ScGa$_2$N$_3$ (P3m1) / LDA / compression modulus: 181 GPa
diamond cubic silicon / LDA / compression modulus: 97 GPa; vs measured: bulk modulus = 98 GPa (diamond)